DFT results

compound; symmetry; functional; result
Au3Pt; I4/mmm; DFT-HSE06; "D(E) averaged from about 0.2 eV below to about 0.2 eV above E_F 0.253 states/eV per atom; mean magnitude of the group velocity on the Fermi surface 11.50 10⁵ m/s"
tetragonal NiCaC; P42/mmc; DFT-HSE06; "D(E) averaged from about 0.2 eV below to about 0.2 eV above E_F 0.311 states/eV per atom; arithmetic mean of the Voigt and Reuss shear moduli 48.93 GPa; E_VRH 126.3 GPa; elastic stiffness c11 305.2 GPa; elastic stiffness c12 23.41 GPa; elastic stiffness c13 44.22 GPa"